[r2SCAN+rVV10] Nd(HCO2)(SO4)·H2O (P4_1): shear modulus = 27 GPa, Young's modulus = 68 GPa
[Boltzmann equation in r2SCAN+rVV10, with Se's mass set to 32.1] TlScSe2 (R-3m), temperature: 300, mass of: Se, mass: 32.1: share of the lattice thermal conductivity that is tunnelling between modes at 300 K by the Boltzmann equation in r2SCAN, with one element's mass changed = 5.46 %, share of the heat-carrying phonons' scattering that is by four-phonon collisions at 300 K by the Boltzmann equation in r2SCAN, with one element's mass changed = 29.0 %, free path beyond which half of the heat is carried at 300 K by the Boltzmann equation in r2SCAN, with one element's mass changed = 5.9 nm, lattice thermal conductivity along a at 300 K by the Boltzmann equation in r2SCAN, with one element's mass changed = 2.66 W/(m K), lattice thermal conductivity along b at 300 K by the Boltzmann equation in r2SCAN, with one element's mass changed = 2.66 W/(m K), lattice thermal conductivity along c at 300 K by the Boltzmann equation in r2SCAN, with one element's mass changed = 1.72 W/(m K)
[r²SCAN] Y3MgAl (P4_2nm), wavelength: 555, thickness: 200: yellowness b* = 3, chroma C* = 5, share of sunlight that a flat surface absorbs = 44 %, transmittance of daylight through a film 200 nm thick = 0.00 %, width of the hyperbolic range of photon energy = 0.00 eV, contrast of the reflectance between polarisations at 555 nm = 2 points
[HSEsol] antifluorite Rb2Te (Fm-3m): volume = 50 Å³ per atom
[r²SCAN] Mo3Si4 (I-43d): volume = 15 Å³ per atom
[r²SCAN] Fe2MoAl (Fm-3m): largest atomic moment = 2.23 μB, magnetisation = 0.00 T, size of the spin polarisation at Fermi level = 0.00 %, lead of parallel spins over the best other order = -260 meV per magnetic atom
[r²SCAN] AgRuO4 (I4_1/a): density = 5.85 g/cm³, energy above competing phases = 15 meV/atom, cohesive energy = 4.08 eV/atom, states at Fermi level = 0.41 per eV per atom
[HSEsol] NdZnSbO (P4/nmm) (remark: 4f levels left out): theoretical band gap = 0.8 eV